First-principles data

the reaction Al(CH3)2Br* → Al(CH3)2* + Br* on Al-terminated γ-TiAl(110) | RPBE//rev-vdW-DF2 (remark: this method puts whole depositions too far uphill) | reaction energy E$_{rxn}$, non-interacting separate adsorbates 0.25 eV
hydroxylated α-Al2O3(0001), with 15.3 bridging OH per nm², reaction O-SiMe3* + H2O → O-H* + SiMe3(OH) (inhibitor's displacement; following O-H* + SiMe3(NMe2) → O-SiMe3* + HNMe2; the grafted Si is bonded to one O of the surface), 1.37 nm² cell | RPBE//r2SCAN+rVV10 (remark: not checked against measurements; other bonds change too) | reaction energy from separated reactants to separated products -0.77 eV | reaction energy ΔE, separated reactants → adsorbed products (before desorption) -0.88 eV | desorption energy of the gas-phase product 0.11 eV
SiF$_{3}$(ads) → SiF$_{2}$(ads) + F(ads) on the Mo(110) surface | RPBE//rev-vdW-DF2 (remark: not checked against measurements) | reaction energy E$_{rxn}$, non-interacting separate adsorbates 0.32 eV
the reaction CH3C(CH2)(CH3)N* → CH3C(CH3)N* + CH2* on W(110) | optB88-vdW//rev-vdW-DF2 (remark: not checked against measurements) | reaction energy E$_{rxn}$, non-interacting separate adsorbates -0.34 eV